ordered In₀.₅Ga₀.₅Te, ultrathin sheet by revPBE (remark: doubtful) -> ionization energy 5.1 eV
HgPbSe₂, ultrathin sheet, strained +1.5% along both in-plane axes by PBEsol+D3 -> ionization energy 6.0 eV
SnGeS2Se2, sheet by RPBE (remark: doubtful) -> ionization energy 6.1 eV
BiInBr6, sheet, +2.4% biaxial strain in its plane by DFT (PBE) -> ionization energy 7.2 eV
Y₂Te₂Se, ultrathin sheet by DFT (PBEsol) -> ionization energy 5.7 eV
WSeTe, ultrathin sheet, strained -2.4% along both in-plane axes by HSE06@PBE -> ionization energy 4.9 eV
ordered ZrSnTe₀.₅S₁.₅Se₂, ultrathin sheet by HSE06@PBE (remark: doubtful) -> ionization energy 6.3 eV
SnSSe, ultrathin sheet by DFT (PBE) (remark: doubtful) -> ionization energy 6.6 eV
ordered PtS₀.₅Se₁.₅, ultrathin sheet by DFT (PBEsol) (remark: doubtful) -> ionization energy 5.6 eV
GaS, sheet, +2.4% biaxial strain in its plane by HSEsol -> ionization energy 6.7 eV
AlIn4GaSe6, sheet by DFT (PBEsol) (remark: doubtful) -> ionization energy 5.9 eV
Sn₃BaO₄, ultrathin sheet, using the PbSn₃O₄ cell parameters by HSE06@PBE (remark: doubtful) -> ionization energy 3.6 eV
CdHgBr4, sheet, +0.8% uniaxial strain in its plane, at right angles to a shortest lattice vector by DFT (r2SCAN) -> ionization energy 7.5 eV
PbO, ultrathin sheet by AM05 -> ionization energy 4.2 eV
ZnSeO₄, ultrathin sheet by DFT (PBEsol) -> ionization energy 8.0 eV
GeSb₂S₄, ultrathin sheet by HSEsol (remark: doubtful) -> ionization energy 6.4 eV